First-principles data

At the r2SCAN level, hafnium(IV) oxide (Pca2<sub>1</sub>, no. 29) (polar orthorhombic cell, lattice parameters b < c < a, [001] uniaxial tension, remaining stresses fully relaxed) shows a length of the most stretched Hf–O bond at 0% tensile strain of 2.139 Å, a length of the most stretched Hf–O bond at 1% tensile strain of 2.148 Å, a length of the most stretched Hf–O bond at 2.5% tensile strain of 2.164 Å, a length of the most stretched Hf–O bond at 5% tensile strain of 2.201 Å, a length of the most stretched Hf–O bond at 7.5% tensile strain of 2.276 Å and a length of the most stretched Hf–O bond at 8.8% tensile strain of 2.343 Å. At the DD-PBE0 on HSE06 geometries level, N on O's site next to Zr on La's site in hexagonal La2O3 (P-3m1) (charge +1, spin 1/2, on the O site with 6 La at a mean 2.73 Å, about C1 symmetry, nucleus: N with 1 Zr at 2.34 Å, 5 La at 2.64 to 3.26 Å and 1 O at 2.65 Å, part of the defect and with the most spin) (remark: this charge is never the stable one) shows a ¹⁴N Fermi contact hyperfine constant of 16.1 MHz, an axial part b of the ¹⁴N hyperfine interaction (A∥ = a<sub>iso</sub> + 2b) of 35.6 MHz, a ¹⁴N nuclear quadrupole coupling constant of 5.67 MHz and a Voronoi atomic spin population ρ of 0.851 electrons. At the LAK on r²SCAN geometries level, a Ga atom (bonded to 5 O; 3.53 Å from the defect) at an O vacancy holding one H (charge +1; as H on metal; the missing O was bonded to 1 In, 2 Ga and 1 Zn; nearest metals Ga at 1.8 Å, Zn at 2.1 Å, Ga at 2.3 Å, In at 2.4 Å and Ga at 3.5 Å) in In-Ga-Zn oxide (amorphous, 1:4:1 metal atomic ratio) (remark: such values missed their lab check; a learned potential made the glass) shows a ⁷¹Ga quadrupole coupling C_Q (eQV_zz/h) of 11.5 MHz. According to HSE06, an Al vacancy (VAl) in rhombohedral lanthanum aluminium oxide (R-3c, no. 167) (total spin moment of 2 μB in the +1 charge state and 1 μB in the 0 charge state, with a metastable structure in the 0 charge state) (remark: the same atoms are lower as another defect; such values missed their lab check) has a Franck–Condon relaxation energy in charge state +1 after a vertical transition from charge state 0 of 0.96 eV, a dimensionless Huang–Rhys coupling constant S for the defect relaxing in charge state +1 from its charge 0 geometry of 31, an effective vibrational energy ħΩ of the charge +1 state along the +1/0 configuration coordinate of 24 meV, a Franck–Condon relaxation energy in charge state 0 after a vertical transition from charge state +1 of 1.56 eV, a dimensionless Huang–Rhys coupling constant S for the defect relaxing in charge state 0 from its charge +1 geometry of 49 and an effective vibrational energy ħΩ of the charge 0 state along the +1/0 configuration coordinate of 28 meV. At the HSE06 level, Au<sub>i</sub> diffusion in gallium monophosphide (path: the lowest for long-range travel, charge +1) (remark: a rival form or path lies close; not checked against measurements) shows a lowest eigenvalue of the saddle-point elastic dipole tensor relative to the orientation-averaged ground state (positive for lattice expansion) of -5.5 eV, a ΔP<sub>2</sub> (ΔP<sub>1</sub> ≤ ΔP<sub>2</sub> ≤ ΔP<sub>3</sub>), principal values of the saddle-point elastic dipole minus the orientation-averaged ground-state dipole, positive = expansive of -2.2 eV and a ΔP<sub>max</sub>, largest principal elastic dipole of the transition state after subtracting the orientation-averaged ground-state dipole (positive for dilatation of the crystal) of 5.7 eV. According to ωB97M-V//ωB97X-D3(BJ), the gas-phase ion-pair formation e⁻ + CrO2(NEtMe)2 → CrO(NEtMe)2⁺ + O⁻ + e⁻ (remark: not checked against measurements; the double hybrid and the other functionals disagree; spin-contaminated) has a thermochemical threshold at 0 K of 10.15 eV. At the r²SCAN + T-matrix and Boltzmann transport level, Ba on Ga's site in beta-Ga2O3 (C2/m) (tetrahedral Ga site, charge -1, no free-carrier scattering, averaged over directions) (remark: this method missed its lab check on dopants that give free carriers; the defect's scattering is probably a little low) shows a critical defect concentration for a 10% drop in κ<sub>L</sub> at room temperature of 8.6e+18 per cm³ and a critical defect concentration for a 50% drop in κ<sub>L</sub> at room temperature of 1.6e+20 per cm³. According to DD-r²SCAN + one-dimensional multiphonon theory with HSE06 coupling, Pd on Ti's site in rutile TiO2 (P42/mnm) (net spin 1 μB at charge -1 and 2 μB at charge -2) (remark: depends on the cell's size; from an extrapolated curve; other routes probably dominate; such values missed their lab check badly, and real capture can be far faster) has a direct NMP electron capture cross section, 300 K, charge state -1 of 4e-18 cm². According to PW6B95-D3(BJ)//ωB97X-D3(BJ), the gas-phase ligand transfer Hf(N(CH<sub>3</sub>)<sub>2</sub>)4 + SiH<sub>2</sub>Cl<sub>2</sub> -> Hf(N(CH<sub>3</sub>)<sub>2</sub>)3Cl + SiH<sub>2</sub>ClN(CH<sub>3</sub>)<sub>2</sub> (remark: not checked against measurements) has an enthalpy of reaction at 298 K of -97.0 kJ mol⁻¹. At the r²SCAN+rVV10 level, the reaction SH* → S* + H* (decomposition of an adsorbed fragment; the group's H moves to a surface Ge atom that is bonded to its site, and its S atom bonds to a surface Ge atom that is two bonds from its site) at neighbouring atoms of two dimers in one row (Ge-SH and Ge-H) on (001)-(2×1) surface of Ge, clean away from the reaction site (surface supercell of 2.56 nm²) (remark: not checked against measurements) shows a ΔE to the best-site product found of -0.18 eV. According to PBEsol on HSE06 geometries, the Si–vacancy complex (SiZr–VO) in monoclinic zirconium(IV) oxide (charge -1, spin 1/2, on the O site with 3 Zr at a mean 2.09 Å, about C1 symmetry, nucleus: O with 3 Zr at 2.06 to 2.15 Å, 2.95 Å from the atom with the most spin) has a ¹⁷O isotropic hyperfine coupling constant of -10.4 MHz, an anisotropic ¹⁷O hyperfine coupling constant b (A∥ = a + 2b) of -0.89 MHz, a C<sub>Q</sub>(¹⁷O) of -0.97 MHz and a Voronoi atomic spin population ρ of 0.019 electrons. According to HSE06, Hf on In's site next to interstitial O in InGaZnO4 (P2/m) (with its cations ordered, on the In site with 6 O neighbours at a mean 2.19 Å, net spin 1 μB at charge +2 and 0 μB at charge +1) has a mass-weighted atomic displacement between the relaxed +2 and +1 charge states of 3.45 amu^½ Å and a maximum ionic displacement between the +2 and +1 charge states of 0.19 Å. At the transition-state theory on HSE06-D3(BJ)//r²SCAN+rVV10 level, the reaction NH2* → NH* + H* (decomposition of an adsorbed fragment; the group's H moves to a surface Si atom that is two bonds from its site, and its N atom bonds to a surface Si atom that is bonded to its site) at the two atoms of one dimer (Si-NH2 and Si-H) on (001)-(2×1) surface of Si, clean away from the reaction site (surface supercell of 2.36 nm²) (remark: r2SCAN+rVV10 missed its lab check on barriers; a spin crossing wasn't calculated; its electronic state is in doubt) shows a log k (base 10, s⁻¹), 400 °C of -3.8, a log k (base 10, s⁻¹), 600 °C of 0.0, a log k (base 10, s⁻¹), 800 °C of 2.4 and a log k (base 10, s⁻¹), 1000 °C of 4.0. At the RPBE//rev-vdW-DF2 level, the reaction 2 Ni(CH2CHCH2)Cp(g) + 101/14 Al(CH3)3(g) → Ni2Al3(s) + 2 Al(CH3)2Cp(g) + 31/14 AlCp(g) + 11/14 H2(g) + 88/7 CH4(g) (remark: this method missed its lab check, putting depositions too far uphill) shows a reaction energy (electronic) of -7.81 eV, a Gibbs free energy change at 200 °C for gaseous reactants and products each at 1 bar of -10.77 eV, a Gibbs free energy change at 300 °C for gaseous reactants and products each at 1 bar of -11.37 eV and a Gibbs free energy change at 400 °C for gaseous reactants and products each at 1 bar of -11.94 eV. At the r²SCAN+rVV10 on rescaled r²SCAN geometries level, P at an interstitial site (P<sub>i</sub>) in titanium disilicide (Fddd, no. 70) (most stable configuration, P chemical potential from PH<sub>3</sub> (reactant) and H<sub>2</sub> (product)) (remark: not checked against measurements; the lowest interstitial has a host atom off its site, which may take a high barrier to reach; in the undisturbed crystal it would dissolve less, bind to vacancies more strongly and perhaps move faster) shows a dissolution energy neglecting zero-point vibrations of 1.87 eV and a solution energy including r2SCAN zero-point energy of 1.68 eV. At the DD-PBE0 on HSE06 geometries level, Cu replacing Si (CuSi) in 3C-carborundum (F-43m, no. 216) (3C polytype, charge -1, spin 1, about C3v symmetry, nucleus: C with 4 Si at 1.87 to 1.90 Å, 4.8 Å from the atom with the most spin, mean of 3 alike) shows an isotropic HFCC for ¹³C of 2.60 MHz, a b(¹³C) (where A∥ = a + 2b) of 1.05 MHz and a Voronoi atomic spin population ρ of 0.017 electrons. At the ωB97M-V/C-PCM//B3LYP-D4 level, the aqueous cleavage of the Si-O bond of Si(OH)-O at a corner of the cube Si8O12, whose other corners bear H (a cluster model of SiO2) by water (helped by H3PO4) (3 additional explicit water molecules, 1 M etchant, associative mechanism) (remark: this method missed its lab check; the change with temperature is unreliable) shows a lg(k/s⁻¹) per bond from Eyring theory at 80 °C and c(etchant) = 1 mol/L of -3.1 and a lg(k/s⁻¹) per bond from Eyring theory at 160 °C and c(etchant) = 1 mol/L of -2.2. At the rev-vdW-DF2 level, Ni(tmeda) adsorbed on Si-terminated NiSi2(111) precovered with 5.2 Cl per nm² (1.15 nm² cell, tmeda: tetramethylethylenediamine) shows a shortest adsorbate-to-substrate Ni–Si bond distance of 2.30 Å, a shortest Ni_ads–Ni_surf distance of 2.66 Å, a Ni–N bond length in the adsorbate of 2.12 Å, a longest C-N bond length in the adsorbate of 1.50 Å and a d(C–C) in the adsorbate of 1.53 Å. According to PBEsol + non-self-consistent spin-orbit coupling on rescaled r²SCAN geometries, a self-supporting film (orientation (111), thickness 1.93 nm) of tantalum(IV) carbide (Fm-3m, no. 225) (15-atomic-layer slab, Ta termination on both surfaces, 300 K, current ∥ [10-1]) (remark: not checked against measurements) has a ballistic conductance per unit width of 13.7 G₀/nm, a G<sub>ballistic</sub>/A of 0.551 ×10¹⁵ S/m², a ratio of ballistic conductance per cross-sectional area to that of the bulk of 0.510 and a bulk-normalized conductivity (CRTA, same τ as bulk) of 0.257. At the RPBE ΔSCF on r²SCAN+rVV10 geometries level, a surface Al atom (bonded to 9 Al, and to W of the adsorbate; 0.1 Å below the adsorbate-free surface's top heavy atom) beside intact adsorbed WCl5 on bare (111)-oriented aluminum surface (coverage 0.91 × 10¹⁴ cm⁻²) (remark: its lab check passed, but had no case like this; may be in another magnetic state) shows an Al 2p3/2 core-level binding energy relative to E<sub>F</sub> (calibrated against one experimental peak) of 72.16 eV and a ΔBE(Al 2p3/2) vs. the substrate peak of -0.48 eV. At the harmonic transition-state theory on r²SCAN+rVV10//rev-vdW-DF2 level, the reaction Ir(EtCp)* + O* → Ir* + cyclo[C(CH2CH3)(O)CHCHCHCH]* on Ir(211) (remark: the same calculation in rev-vdW-DF2 missed its lab check on barriers; an adsorbate's ring lies on the surface, and has nearly left its metal; the saddle is only one stage's, and another may be higher; DFT didn't follow the whole path) shows a log₁₀(k<sub>1</sub>/s⁻¹), forward step, per site with θ = 1 for each adsorbed reactant, T = 200 °C of -19.4, a log₁₀(k<sub>1</sub>/s⁻¹), forward step, per site with θ = 1 for each adsorbed reactant, T = 300 °C of -13.9 and a log₁₀(k<sub>1</sub>/s⁻¹), forward step, per site with θ = 1 for each adsorbed reactant, T = 400 °C of -10.1. At the r²SCAN with a full core hole level, an O atom (neighbours Ga at 1.83 Å (which has 4 O), Zn at 1.92 Å (4 O), Zn at 2.01 Å (4 O)) in amorphous gallium-zinc oxide (1:5 Ga:Zn) (quenched sample no. 5, free of defects, convolved with a 1 eV broadening function, energies calibrated on the observed peak of ZnO) (remark: such values missed their lab check; a learned potential made the glass) shows an O K-edge absorption onset at a cross section of 0.25 Mb of 531.99 eV, an E<sub>centroid</sub> (O K-edge XAS, 528–548 eV) of 538.48 eV, an O K-edge XAS peak position (1st of 2 peaks) of 536.4 eV and a position of the 2nd of 2 oxygen K-edge absorption peaks of 541.9 eV. At the HSE06 on r²SCAN geometries level, a Ga atom (bonded to 5 O; 2.90 Å from the defect) at an O vacancy holding two H (charge +2; as one H on metal and a hydroxyl; the missing O was bonded to 3 Ga; nearest metals Ga at 1.8 Å, Ga at 2.0 Å, Ga at 2.2 Å, Ga at 3.1 Å and Zn at 3.6 Å) in amorphous gallium-zinc oxide (5:1 Ga:Zn) (remark: such values missed their lab check; a learned potential made the glass) shows a ⁷¹Ga quadrupole coupling C_Q (eQV_zz/h) of 21.0 MHz. At the r2SCAN level, vacancy-assisted Cu migration in gold dialuminide (Fm-3m, no. 225) (substituting for Al, as a complex with a vacant Al site) shows a Bader charge on Cu at the saddle point of 0.07 e, a m_Cu at the TS of 0 Bohr magnetons, a transition-state relaxation volume of -1.4 Å^3, a d<sub>min</sub>(Cu-Au) at the TS of 2.64 Å and a d<sub>min</sub>(Cu-Al) at the TS of 2.87 Å. At the r²SCAN+rVV10 level, a shorted capacitor of tetragonal (P4mm) PbZr0.5Ti0.5O3 (001) between Ru(0001) electrodes (11 cation planes thick, ending in (Zr,Ti)O2, ordered alloy, hcp Ru strained to fit the film, abrupt single-domain model, at the interface that the polarization points toward) (remark: not checked against measurements) shows a Zr(film)–Ru(electrode) contacts per unit interface area of 12.6 per nm², a d<sub>min</sub>(Zr_film–Ru_electrode) of 2.62 Å and an average Zr(film)–Ru(electrode) bond length of 3.10 Å. According to ωB97X-D3(BJ), the pre-reactive complex in the gas-phase reaction of Si(OCH<sub>3</sub>)<sub>3</sub>(CH<sub>2</sub>CH<sub>2</sub>CH<sub>3</sub>) with SiCl(OSiH<sub>3</sub>)<sub>3</sub> to give SiCl(OCH<sub>3</sub>)<sub>2</sub>(CH<sub>2</sub>CH<sub>2</sub>CH<sub>3</sub>) and Si(OCH<sub>3</sub>)(OSiH<sub>3</sub>)<sub>3</sub> (singlet; second reactant: a molecular model of a chloride; surface modeled: silica) has an entropy relative to the separated reactants at 298 K and 1 bar of -207.7 J/(mol K) and a net charge of the first reactant fragment from Hirshfeld population analysis of 0.10 e. According to HISS, an As vacancy near the interface of Al2O3 on As-terminated GaAs(001) (6.5 Å into the GaAs from interface 1, the upper As-terminated (001) face of GaAs against Al2O3, at a site bonded to 4 Ga) (remark: one site in one model; a metastable level in HSE06; the same calculation in HSE06 missed its lab check) has an ε(+3/+2) − E<sub>VBM</sub>, GaAs of 0.24 eV and an ε(+1/0) − E<sub>VBM</sub>, GaAs of 1.00 eV. According to LAK on r²SCAN geometries, a Zn atom (bonded to 4 O; 3.17 Å from the defect) at interstitial H (charge -1; as a hydroxyl; nearest metals Zn at 2.3 Å, In at 2.6 Å, Ga at 2.8 Å, In at 2.9 Å and Zn at 3.0 Å) in In-Ga-Zn oxide (amorphous, 5:1:3 metal atomic ratio) (remark: such values missed their lab check; a learned potential made the glass; it may ionize in a larger cell; metals trap two of the electrons, and in HSE06 such forms are almost never as stable as charge +1) has a QCC C_Q for Zn-67 of -14.0 MHz. According to LDA, a bilayer of GaSe-type GaInS2 (S-Ga-In-S from the bottom) on GaSe sliding from AbbA BccB to AbbA CaaC stacking (stacking written from the bottom layer up, anion sites capitalized, lattice mismatch fully accommodated by strain) (remark: not checked against measurements) has a peak interlayer shear stress (out of AbbA BccB stacking) of 345 MPa. According to PBEsol, perovskite BaTiO3 with 1 La for Ba and 1 Al for Ti in 8 formula units (one quasi-random cell, stress-free, space group R3m) (remark: not checked against measurements) has a lowest optical phonon frequency ω(Γ) for the 40-atom cell with no LO-TO correction of 78 cm-1 and an ω<sub>max</sub>(Γ) (optical modes, 40-atom cell, no LO-TO splitting) of 778 cm-1. At the harmonic transition-state theory on r²SCAN+rVV10//rev-vdW-DF2 level, CH<sub>3</sub>OH* dissociation to CH<sub>3</sub>O* + H* on PF<sub>3</sub>/Mo(110) with 3.6 PF<sub>3</sub> species/nm² (A = 1.12 nm²) (remark: the same calculation in rev-vdW-DF2 missed its lab check on clean surfaces' barriers) shows a log10(k<sub>1</sub>/s⁻¹), forward step, T = 200 °C of 9.7, a log10(k<sub>1</sub>/s⁻¹), forward step, T = 300 °C of 10.3, a log10(k<sub>1</sub>/s⁻¹), forward step, T = 400 °C of 10.8 and a log10(k<sub>rev</sub>/s⁻¹) at 300 °C, per site at unit coverages of -3.2. According to B3LYP-D4/C-PCM with 12 explicit outer waters, [Ca(C<sub>5</sub>H<sub>7</sub>O<sub>2</sub>)(OH)(H<sub>2</sub>O)<sub>3</sub>]⁰(aq) (octahedral, singlet, ligand bound by 2 carbonyl O; ligand, in any protonation state: acetylacetonate) has an average calcium–carbonyl O bond length of 2.325 Å, a mean calcium–oxygen distance for coordinated OH⁻ of 2.282 Å, an average Ca–OH₂ bond length of 2.429 Å, a number of solute–H···OH₂ hydrogen bonds to the outer waters of 6 and a number of hydrogen bonds accepted from outer-sphere water molecules of 6.